First-principles data

When Sc replacing C in zincblende CSi (atoms exchanged with reservoirs of the pure elements) is calculated with rev-vdW-DF2 with HSE06 band edges (remark: not converged with the cell's size; not checked against measurements), the formation energy ΔEf with the Fermi level at the center of the bandgap is 6.93 eV and the favoured charge state with the Fermi energy at the middle of the band gap is 1 e.
When As replacing W in O₃W [No. 14] (atoms exchanged with reservoirs of the pure elements) is calculated with rev-vdW-DF2 with HSE06 band edges (remark: not checked against measurements), the formation energy ΔEf with the Fermi level at the center of the bandgap is 6.43 eV and the favoured charge state with the Fermi energy at the middle of the band gap is -1 e.
We ran hybrid DFT (HSE06) on Ti replacing Zr in ordered Hf₀.₅Zr₀.₅O₂ [No. 65] (atoms exchanged with reservoirs of the pure elements) (remark: a hybrid suits this metal reservoir poorly; not checked against measurements) and found that its formation energy ΔEf with the Fermi level at the center of the bandgap is 1.45 eV, its favoured charge state with the Fermi energy at the middle of the band gap is 0.00 e, its defect formation energy at the valence band maximum (q = +2) is 0.44 eV, its defect formation energy at the valence band maximum (q = 0) is 1.45 eV, its defect formation energy at the valence band maximum (q = -1) is 5.03 eV and its defect formation energy at the valence band maximum (q = -2) is 10.16 eV.
We ran rev-vdW-DF2 with HSE06 band edges on Ba replacing In in c-In₂O₃ (Wyckoff 8a site with 6 O neighbours, mean distance 2.18 Å, chemical potentials set to the elemental phases) (remark: not converged with the cell's size; not checked against measurements) and found that its formation energy ΔEf with the Fermi level at the center of the bandgap is 0.96 eV and its favoured charge state with the Fermi energy at the middle of the band gap is -1 e.
When N replacing O in ordered PbZr₀.₅Ti₀.₅O₃ [No. 160] (9b lattice site, coordination shell of 1 zirconium, 1 titanium and 1 lead atoms, mean distance 2.19 Å, atoms exchanged with pure elemental reservoirs) is calculated with rev-vdW-DF2 with HSE06 band edges (remark: not checked against measurements), the formation energy ΔEf with the Fermi level at the center of the bandgap is 4.09 eV and the favoured charge state with the Fermi energy at the middle of the band gap is -1 e.
We ran rev-vdW-DF2 with HSE06 band edges on interstitial Cu in Si2ON2 [Cmc21] (with the pure elements as reservoirs) (remark: a lower state may be missing; not checked against measurements) and found that its formation energy ΔEf with the Fermi level at the center of the bandgap is 2.46 eV and its favoured charge state with the Fermi energy at the middle of the band gap is 1 e.
When Hf replacing Ge in alpha-GeSe [No. 62] (atoms exchanged with reservoirs of the pure elements) is calculated with rev-vdW-DF2 with HSE06 band edges (remark: not checked against measurements), the formation energy ΔEf with the Fermi level at the center of the bandgap is -0.83 eV and the favoured charge state with the Fermi energy at the middle of the band gap is 2 e.
When Y replacing Zr in polar orthorhombic O₂Zr (atoms exchanged with reservoirs of the pure elements) is calculated with r²SCAN with HSE06 band edges (remark: not checked against measurements), the formation energy ΔEf with the Fermi level at the center of the bandgap is 0.57 eV and the favoured charge state with the Fermi energy at the middle of the band gap is -1 e.